Computed values

According to PET-OMat-S (machine-learned potential), rhombohedral MnNi$_4$Ga$_3$ in R$\bar{3}$m has a formation energy of -0.33 eV per atom.
At the MACE-MPA-0 (machine-learned potential) level, orthorhombic ordered BaSn$_{0.5}$Ge$_{0.5}$ in Amm2 shows a formation energy of -0.64 eV per atom.
According to PBEsol, hexagonal MgRhAl in P$\bar{6}$2m has a formation energy of -0.56 eV per atom.
At the HSE06 level, tetragonal B$_4$CO$_4$ in I$\bar{4}$ shows a formation energy of -1.79 eV per atom.
At the r²SCAN level, rhombohedral HgGa$_4$As$_4$Te in R3m shows a formation energy of -0.35 eV per atom.
At the LDA level, trigonal RbKZn$_2$P$_2$ in P$\bar{3}$m1 shows a formation energy of -0.46 eV per atom.
According to PBEsol, tetragonal HfCuSiP in P4/nmm has a formation energy of -0.74 eV per atom.
According to OFR2, tetragonal Ti$_3$RuPd$_4$ in P4/mmm (remark: doubtful: it includes the strain energy of another functional's geometry) has a formation energy of -0.65 eV per atom.
According to HSE06, TiCuAl in Immm (remark: doubtful: it includes the strain energy of another functional's geometry) has a formation energy of -0.26 eV per atom.
At the r²SCAN+D3(BJ) level, orthorhombic CaMo$_2$O$_4$ in Cmcm shows a formation energy of -2.16 eV per atom.
According to MACE-MPA-0 (machine-learned potential), monoclinic Ba$_2$Sc$_2$O$_5$ in C2/m has a formation energy of -3.23 eV per atom.
According to PET-MAD-S 1.6 (machine-learned potential), monoclinic Nb$_3$Ge$_5$As in C2 has a formation energy of -0.33 eV per atom.
At the r²SCAN level, hexagonal TaWSe$_2$Te$_2$ in P$\bar{6}$m2 (remark: doubtful: it includes the strain energy of another functional's geometry) shows a formation energy of -0.40 eV per atom.
At the PBEsol level, Br6GeScTl in P312, trigonal shows a formation energy of -1.28 eV per atom.
According to PET-OMAD-S (machine-learned potential), hexagonal Cd$_5$Ag in P$\bar{6}$m2 has a formation energy of -0.02 eV per atom.
At the PET-MAD-S 1.6 (machine-learned potential) level, hexagonal TiMoTe$_4$ in P$\bar{6}$m2 (remark: doubtful: it includes the strain energy of another functional's geometry) shows a formation energy of -0.52 eV per atom.
According to PBEsol, trigonal C$_2$NbMo$_3$ in P$\bar{3}$m1 has a formation energy of -0.27 eV per atom.
According to HSE06, xenotime-type gadolinium arsenate has a formation energy of -2.46 eV per atom.
According to PET-MAD-S 1.6 (machine-learned potential), tetragonal ZnIn$_6$SiN$_8$ in P$\bar{4}$2m has a formation energy of -0.25 eV per atom.
According to optB86b-vdW, cubic AuLi$_2$Zn in F$\bar{4}$3m has a formation energy of -0.43 eV per atom.
According to r²SCAN, rhombohedral Au$_3$TaSSe$_3$ in R3m has a formation energy of -0.37 eV per atom.
According to LDA, tetragonal ordered Cd$_{0.8}$Zn$_{0.2}$O in I4 (remark: doubtful: it includes the strain energy of another functional's geometry) has a formation energy of -1.32 eV per atom.
According to r²SCAN, orthorhombic SnZn$_4$Se$_5$ in Imm2 has a formation energy of -0.67 eV per atom.
At the PBEsol level, monoclinic Rb$_2$LaBiTe$_2$S$_2$ in P2/m shows a formation energy of -1.16 eV per atom.